Simulation summary

Q: What does r2SCAN give for the recoil ejection of F from the surface of non-crystalline Al2O3 with OH, rearranged, then with added HF at an areal density of 0.9 nm⁻² (kick along the outward normal to the F atom, which has 1 F-Al bond to the surface and lies 0.72 Å below the highest atom, 1.11 nm² cell at 0 K) (remark: not checked against measurements; a learned potential made the glass)?
A: The neutral F removal energy at frozen geometry is 7.16 eV.

Q: What does optB88-vdW on rev-vdW-DF2 geometries give for an ordered monolayer of the thiol C6H5F9S (R-SH → RS* + ½ H2, R = 1H,1H,2H,2H-perfluorohexyl) on bare Cu(100) (remark: this kind of calculation missed its lab check; without the metal adatoms that real thiolates bind)?
A: The surface density that minimises the energy per adsorbed molecule (2.25, 2.63 and 3.16 compared) is 2.25 molecules/nm².

Task: estimate the r²SCAN+rVV10 result for the band of the antisymmetric Ti-Cl stretch of Cl bonded to Ru and Ti (one mode per cell) at the reacting site before the step TiCl2* → TiCl* + Cl* (earlier: TiCl4 dissociates at its bond to Cl, then the fragment gives Cl to the face) on clean Ru(0001) (1.0 nm² cell).
Answer: avg. bond length (stretching bonds) 2.329 Å and Cartesian spring constant between the bonded atoms along the internuclear axis 7.3 eV/Å²

Task: estimate the PBEsol result for Ca/Zr co-doped SrTiO3 perovskite (4 Ca replacing Sr and 4 Zr replacing Ti per 8 f.u.) (one quasi-random cell, stress-free, space group P1, pseudocubic axes a ≤ b ≤ c, single domain at 0 K and fixed strain) (remark: the same calculation in r2SCAN+rVV10 missed its lab check; the perovskite cell's tilts and polarity may come from its cation order; seems to include a switch that may be irreversible; the cell is polar, so this may be a frozen ferroelectric's response; omits the quantum motion that keeps real SrTiO3 non-polar).
Answer: a-axis relative permittivity between −1 and +1 MV/cm 107, induced polarization along the a axis at 1 MV/cm for the stiffer field polarity 5.72 μC cm⁻², energy stored per unit volume at 1 MV/cm along a, in the less easily polarised sense 2.69 J/cm³, change in a-axis polarization from 0 to 1 MV/cm for the field polarity with the larger response 13.11 μC cm⁻² and volumetric energy density on charging to 1 MV cm⁻¹ in the dielectrically softer sense along a 3.75 J/cm³

Task: estimate the PBEsol result for the band of the O-H stretch of hydrogen-bonded OH bonded to Si (one mode per cell) at the reacting site after the step O-H* + O-HfBr3* → (O)2HfBr2* + HBr (earlier: HfBr4 binds at O-H and loses Br as HBr) on a-SiO2 surface at a coverage of 4.1 OH/nm² (1.5 nm² cell) (remark: such values missed their lab check in r2SCAN+rVV10; one small patch, and a learned potential made the glass; the product may have lower forms).
Answer: harmonic normal-mode frequency 3345 cm⁻¹

Q: What does transition-state theory on rev-vdW-DF2//r²SCAN+rVV10 give for the etch step (*N)2(*NH)SiF + HF(g) + HF(g) → (*N)(*NH)SiF2 + *NH + HF(g) (HF breaking the Si-N back bond (to *N), with a second HF as the proton's relay) on β-Si3N4(0001) surface with 6.0 F atoms and 6.0 NH groups per nm² (1.50 nm² cell) (remark: r2SCAN+rVV10 missed its lab check on barriers; the saddle may be that of another motion)?
A: The log10 k (k in s⁻¹, reaction from the adsorbed state, 25 °C) is -3.5, the log10 k (k in s⁻¹, reaction from the adsorbed state, 250 °C) is 2.9 and the log10 k (k in s⁻¹, reaction from the adsorbed state, 600 °C) is 6.3.

Q: What does harmonic transition-state theory on rev-vdW-DF2 give for IrCl(CO)3* scission to Ir(CO)3* + Cl* on Si-terminated IrSi (011) (axis convention b < a < c) precovered by 10.2 H nm⁻² (1.57 nm² cell) (remark: this method missed its lab check on clean surfaces' barriers; the layer rearranges into a higher form than its reference, and a lower one may exist; any barrier to entering the layer is left out; may be too fast, as any rise to the separated fragments isn't counted)?
A: The log10(reaction probability per collision from the gas) at 300 °C, site blocking by the layer ignored is 0.0.

Q: What does DD-PBE0 on HSE06 geometries give for a zinc–aluminum defect pair (Zn(Ga)–Al(Ga)) in gallium nitride (charge 0, spin 1/2, about C1 symmetry, nucleus: Zn with 4 N at 1.98 to 2.24 Å, part of the defect, 2.24 Å from the atom with the most spin) (remark: the isotropic part lacks core polarization)?
A: The ⁶⁷Zn isotropic hyperfine interaction A_iso is -43.0 MHz and the axial component (A∥ − A_iso)/2 of the ⁶⁷Zn hyperfine tensor is 6.84 MHz.

Q: What does RPBE on rescaled r²SCAN geometries give for one additional Br atom incorporated in an amorphous Ta36Si14N50 matrix (in one cell, at the most stable site, with nearby atoms Ta 2.74, N 2.83, Si 2.86, Ta 2.88, N 2.94, Ta 2.95, N 3.00, Ta 3.06, Ta 3.14, Ta 3.46 Å away, without zero-point energy) (remark: not checked against measurements; a most stable site has a host atom moved to another place, and a lower one may have been missed; a learned potential made the glass)?
A: The E_sol (most stable site, per atom, vs. Br2 gas) is 0.46 eV.

Task: estimate the r²SCAN on HSE06 geometries result for a fluorine–barium defect pair (F(i)–Ba(Hf)) in monoclinic hafnia (charge 0, spin 1/2, about C1 symmetry, nucleus: F with 3 Hf at 2.17 to 2.66 Å, 2 O at 2.27 to 2.37 Å and 1 Ba at 2.40 Å, part of the defect, 3.02 Å from the atom with the most spin) (remark: a lower, rearranged state exists).
Answer: Voronoi spin population of the atom 0.000 electrons

Q: What does r²SCAN+rVV10 give for the etch step Cl2(g) → Cl (on a further Si and a further Si) + Cl (on the site's own Si), with the surface's Si-Si parted (the first reaction of Cl2 near the Si-Si back bond of (*Si)2SiF2; once the site has reacted with 1 F2) on fluorine-passivated Si(100)-2×1 surface with one fluorine atom on each dimer atom (1.18 nm² cell) (remark: not checked against measurements)?
A: The energy change on adsorption of the intact reactant (negative if bound) is -0.23 eV and the E(product) − E(separated reactants) is -1.38 eV.

Task: estimate the LDA result for P42/nmc-phase HfO2 whose cation sites are 6.25% Al and whose anion sites are 3.12% H (stress-free, one quasi-random Hf30Al2O62H2 cell) (remark: not checked against measurements).
Answer: minimum pseudocubic lattice parameter 4.982 Å, intermediate-length cell edge in the pseudocubic setting 5.005 Å and max(apc, bpc, cpc) 5.092 Å

Q: What does G0W0@ωB97X-D3(BJ)//ωB97X-D3(BJ) give for gaseous FeH2 (name: iron dihydride) (remark: not checked against measurements)?
A: The binding energy of occupied level 7, counted from the highest, with levels of like energy grouped is 15.0 eV.

Task: estimate the r²SCAN on HSE06 geometries result for Zn on In's site next to Zn on In's site in bixbyite In2O3 (Ia-3) (charge -1, spin 1/2, on the In site with 6 O at a mean 2.18 Å and the In site with 6 O at a mean 2.19 Å, about C1 symmetry, nucleus: O with 3 In at 2.15 to 2.21 Å and 1 Zn at 2.25 Å, 2.53 Å from the atom with the most spin) (remark: this charge is never the stable one; in a test radical the isotropic part was over 25% off the all-electron value).
Answer: isotropic ¹⁷O HFCC -38.4 MHz and axial component of the ¹⁷O hyperfine tensor, (A∥ − A_iso)/2 -32.6 MHz

Q: What does RPBE on rescaled r²SCAN geometries give for a free-standing 0.99 nm thick (110) film of CuAl2 (I4/mcm) (9 atomic layers, both faces Al-terminated and cut 1.35 Å above the next Al layer, with 4.9 Cl atoms/nm² adsorbed in an ordered layer on the top face) (remark: not checked against measurements)?
A: The [E(slab + n Cl) − E(slab) − (n/2) E(Cl2)]/n without ZPE is -2.23 eV.

Q: What does r²SCAN molecular dynamics give for the recoil ejection of F from the surface of initially bare amorphous InGaZnO4, then with 6.0 HF per nm² added (kick along the outward normal to the F atom, which has 1 F-Zn and 1 F-In bonds to the surface and lies 0.38 Å below the highest atom, 1.16 nm² cell at 0 K, one trajectory after a recoil of 6.129 eV) (remark: the fragment may still share charge with the slab where its flight was stopped; a learned potential made the glass)?
A: The F kinetic energy perpendicular to the surface at 6.98 fs is 5.36 eV, the F kinetic energy perpendicular to the surface at 14.68 fs is 4.15 eV, the F kinetic energy perpendicular to the surface at 21.92 fs is 3.28 eV, the F kinetic energy perpendicular to the surface at 30.92 fs is 2.55 eV, the F kinetic energy perpendicular to the surface at 41.42 fs is 2.08 eV and the F kinetic energy perpendicular to the surface at 53.42 fs is 1.78 eV.

Q: What does binary-encounter-Bethe (BEB) theory on G0W0 levels//ωB97X-D3(BJ) give for gaseous TeH(hmds) (name: (bis(trimethylsilyl)amido)hydridotellurium) (remark: not checked against measurements)?
A: The electron ionization (EI) cross-section peak energy is 66 eV.

Task: estimate the ωB97M-V//ωB97X-D3(BJ) result for the reactant-side complex (gas-phase oxidative addition, Ni(CO)3 + H2S → NiH(SH)(CO)3) (singlet) (remark: not checked against measurements).
Answer: relative enthalpy at 298 K (vs. separated reactants) -39.9 kJ/mol

Task: estimate the TASK result for interstitial H near the interface of SiO2 on relaxed Si0.5Ge0.5(001) (8.6 Å into the Si0.5Ge0.5 from interface 1, bonded to 2 Si at charge +1, bonded to 1 Si at charge -1) (remark: one site in one model; the same calculation in HSE06 missed its lab check).
Answer: Et − Ev (+1/-1), Si0.5Ge0.5 0.27 eV

Task: estimate the PBEsol ΔSCF on r²SCAN+rVV10 geometries result for an O atom (bonded to H and C) of intact adsorbed hexafluoroacetylacetone (enol) on clean (110) surface of GaAs (coverage 0.74 per nm²) (remark: its lab check passed, but had no case like this).
Answer: O 1s binding energy (referenced to the vacuum level of the adsorbate-free surface, calibrated to one measured line) 537.29 eV

Task: estimate the HSE06 result for a Si dangling bond (backed by three Si, a model of the Pb1 centre) with added H near the interface of model 2 of the SiO2/Si(001) interface (1.1 Å into the Si from interface 2) (remark: one site in one model; shallow levels aren't counted; a lower structure may be missing).
Answer: defect charge stable across the Si bandgap 0.00 e

Q: What does r²SCAN ΔSCF give for an O atom (of a hydroxyl; neighbours Ga at 1.95 Å (which has 4 O), In at 2.23 Å (6 O); H at 0.982 Å; 0.98 Å from the defect) at an O vacancy holding two H (charge +2; as one H on metal and a hydroxyl; the missing O was bonded to 1 In and 2 Ga; nearest metals Ga at 1.8 Å, Ga at 1.9 Å, In at 2.3 Å, Ga at 3.1 Å and Ga at 3.3 Å) in amorphous ternary oxide containing indium and gallium in a mole ratio of 1 to 5 (remark: a learned potential made the glass; without the cell's charged background, about 0.2 eV higher per unit of positive charge)?
A: The O 1s chemical shift in binding energy, referenced to the average of all O sites in the defect-free film is 1.16 eV.

Q: What does r2SCAN give for an In atom (with a share of the trapped electrons; neighbours O at 2.10, 2.10 and 2.14 Å; nearest metal In at 2.84 Å; 1.42 Å from the defect) at an O vacancy (charge 0; the missing O was bonded to 4 In; nearest metals In at 1.4 Å, In at 2.0 Å, In at 2.4 Å, In at 2.8 Å and Zn at 3.7 Å) in amorphous ternary oxide containing indium and zinc in a mole ratio of 2 to 1 (remark: a learned potential made the glass)?
A: The change in s-orbital occupation in the atomic sphere relative to the same atom in the defect-free structure is 0.14.

Q: What does HSE06 on r²SCAN geometries give for a Zn atom (with a share of the trapped electrons; neighbours O at 1.96, 2.07 and 2.26 Å; nearest metal Zn at 2.45 Å; 1.64 Å from the defect) at an O vacancy (charge 0; the missing O was bonded to 4 Zn; nearest metals Zn at 1.6 Å, Zn at 1.8 Å, Zn at 1.8 Å, Zn at 2.9 Å and Zn at 3.1 Å) in amorphous mixed oxide of indium, gallium and zinc in the atomic proportions 1:3:6 (remark: such values missed their lab check; a learned potential made the glass)?
A: The QCC C_Q for Zn-67 is 22.3 MHz and the electric-field-gradient (EFG) asymmetry η is 0.83.

Q: What does LAK on r²SCAN geometries give for an In atom (bonded to 5 O and 1 H; to 6 O without the defect; 1.95 Å from the defect) at an O vacancy holding two H (charge 0; as two H on metals; the missing O was bonded to 4 In; nearest metals In at 2.2 Å, In at 2.2 Å, In at 2.3 Å, In at 2.4 Å and Ga at 3.7 Å) in amorphous ternary oxide containing indium and gallium in a mole ratio of 2 to 1 (remark: such values missed their lab check, which had only other elements; a learned potential made the glass)?
A: The ¹¹⁵In C_Q is 227 MHz.

Q: What does LC-ωPBE-D3(BJ)/SMD//B3LYP-D4 give for the attack of aqueous OH⁻, accompanied by N(CH3)4⁺, that breaks the Ge–Ge bond of the Ge cluster model GeH2(OH)-GeH3 (3 further explicit waters, etchant at 1 mol/L, its parts already together, associative path) (remark: this method missed its lab check)?
A: The product-complex free energy at 25 °C, referenced to the free reactants is 9.3 kJ/mol.

Q: What does PBEsol give for carbon grain boundary diffusion in fcc iridium at the Σ9 (221)[1-10] symmetric tilt GB (remark: the same calculation in r2SCAN missed its lab check)?
A: The interstitial C Em ∥ [1-10] is 0.61 eV and the interstitial C Em ∥ [11-4] is 2.45 eV.

Task: estimate the HSE06 on r²SCAN geometries result for a Zn atom (bonded to 5 O; 3.86 Å from the defect) at an O vacancy (charge +2; the missing O was bonded to 1 In and 2 Ga; nearest metals Ga at 1.7 Å, In at 2.4 Å, Ga at 2.9 Å, Ga at 3.0 Å and In at 3.4 Å) in amorphous mixed oxide of indium, gallium and zinc in the atomic proportions 3:2:1 (remark: such values missed their lab check; a learned potential made the glass; includes a lasting rearrangement of the glass).
Answer: QCC C_Q for Zn-67 20.7 MHz

Task: estimate the B3LYP-D4/C-PCM result for the first transition state in the aqueous cleavage of the Si-N bond of SiF3-NHSiH3 (a cluster model of silicon nitride) by F⁻ (2 further explicit waters, etchant at 1 mol/L, associative path; at this point: Si-F forms).
Answer: Si–N_LG distance (LG: leaving group) 1.663 Å, imaginary frequency magnitude 61 cm⁻¹, silicon–fluorine separation along the forming bond 2.878 Å and forming bond–leaving group bond angle 67 °

Task: estimate the LDA result for polar orthorhombic (Pca21) ZrO2 with Sr on 6.25% of the cation sites and W on 6.25% of the cation sites (stress-free, one quasi-random Zr28Sr2W2O64 cell, lowest unconstrained path found for polarization reversal in 32 formula units) (remark: not checked against measurements; its saddle is one of uniform reversal).
Answer: ferroelectric switching barrier 10.5 meV per formula unit

Q: What does HSE06 give for a strontium–nitrogen defect pair (Sr(Hf)–N(O)) in HZO (Pc) (polar orthorhombic phase, Hf and Zr in alternate (001) planes, charge +2, spin 1/2, on the O site with 2 Hf and 1 Zr at a mean 2.11 Å, about C1 symmetry, nucleus: O with 1 N at 1.32 Å, 1 Hf at 2.17 Å, 1 Zr at 2.44 Å and 1 Sr at 2.49 Å, 1.32 Å from the atom with the most spin)?
A: The ¹⁷O HFC principal value Aii (lowest in magnitude) is 13.9 MHz, the intermediate-magnitude principal value of the ¹⁷O hyperfine tensor is 16.3 MHz, the ¹⁷O principal hyperfine coupling constant (largest in magnitude) is -82.6 MHz and the core-polarization contribution to the ¹⁷O isotropic hyperfine coupling constant is 25.0 MHz.

Q: What does transition-state theory with Eckart tunneling on PW6B95-D3(BJ)//ωB97X-D3(BJ) give for the gas-phase protolysis SnClI + HI → SnI2 + HCl (remark: the same calculation in ωB97M-V missed its lab check on rates; overstated, as the saddle lies below the reactants)?
A: The log10(k∞/cm³ molecule⁻¹ s⁻¹) at 100 °C is -11.9, the log10(k∞/cm³ molecule⁻¹ s⁻¹) at 200 °C is -12.2, the log10(k∞/cm³ molecule⁻¹ s⁻¹) at 300 °C is -12.4 and the log10(k∞/cm³ molecule⁻¹ s⁻¹) at 400 °C is -12.5.